{"formula": "Ti3Rh5Pd", "sg": "P63/mcm", "xc": "r²SCAN", "bare intraband plasma frequency ħω_p [eV]": 3.14, "unscreened plasma energy (minimum over polarisation directions) [eV]": 2.77, "lowest plasmon excitation energy [eV]": 9.96, "solar energy absorption of an opaque layer [%]": 41, "visible light transmittance of a 10 nm film [%]": 10, "width of the hyperbolic frequency range [eV]": 0.00}
{"formula": "Pd2AgGa6", "sg": "C2/m", "xc": "r²SCAN", "bare intraband plasma frequency ħω_p [eV]": 5.83, "unscreened plasma energy (minimum over polarisation directions) [eV]": 5.61, "lowest plasmon excitation energy [eV]": 13.49, "plasmonic figure of merit −ε′/ε″ at 633 nm": 0.09, "solar energy absorption of an opaque layer [%]": 34, "visible light transmittance of a 10 nm film [%]": 14}
{"formula": "YPt2Sn", "sg": "P63/mmc", "xc": "r²SCAN", "bare intraband plasma frequency ħω_p [eV]": 4.79, "unscreened plasma energy (minimum over polarisation directions) [eV]": 3.13, "lowest plasmon excitation energy [eV]": 13.33, "plasmonic figure of merit −ε′/ε″ at 633 nm": 0.29, "solar energy absorption of an opaque layer [%]": 43, "visible light transmittance of a 10 nm film [%]": 44}
{"formula": "Zr3AuIn2", "sg": "P4/mmm", "xc": "r²SCAN", "bare intraband plasma frequency ħω_p [eV]": 4.30, "unscreened plasma energy (minimum over polarisation directions) [eV]": 3.62, "lowest plasmon excitation energy [eV]": 14.00, "solar energy absorption of an opaque layer [%]": 44, "visible light transmittance of a 10 nm film [%]": 31, "width of the hyperbolic frequency range [eV]": 0.00}
{"formula": "ScCo4Cu", "sg": "F-43m", "xc": "r²SCAN", "bare intraband plasma frequency ħω_p [eV]": 4.44, "lowest plasmon excitation energy [eV]": 11.07, "plasmonic figure of merit −ε′/ε″ at 633 nm": 0.56, "solar energy absorption of an opaque layer [%]": 35, "visible light transmittance of a 10 nm film [%]": 24, "interband ε_2 averaged over 800–2500 nm": 51}
{"formula": "Rh2ZrGa", "sg": "I4/mmm", "xc": "r²SCAN", "bare intraband plasma frequency ħω_p [eV]": 4.79, "unscreened plasma energy (minimum over polarisation directions) [eV]": 1.81, "lowest plasmon excitation energy [eV]": 14.81, "solar energy absorption of an opaque layer [%]": 45, "visible light transmittance of a 10 nm film [%]": 21, "width of the hyperbolic frequency range [eV]": 0.77}
{"formula": "Pd6SnAs", "sg": "P4/mmm", "xc": "r²SCAN", "bare intraband plasma frequency ħω_p [eV]": 3.22, "unscreened plasma energy (minimum over polarisation directions) [eV]": 2.99, "lowest plasmon excitation energy [eV]": 14.04, "plasmonic figure of merit −ε′/ε″ at 633 nm": 0.15, "solar energy absorption of an opaque layer [%]": 37, "visible light transmittance of a 10 nm film [%]": 14}
{"formula": "Cr2Co3Zn", "sg": "P4/mmm", "xc": "r²SCAN", "bare intraband plasma frequency ħω_p [eV]": 3.47, "unscreened plasma energy (minimum over polarisation directions) [eV]": 2.30, "lowest plasmon excitation energy [eV]": 14.66, "solar energy absorption of an opaque layer [%]": 40, "visible light transmittance of a 10 nm film [%]": 12, "width of the hyperbolic frequency range [eV]": 0.00}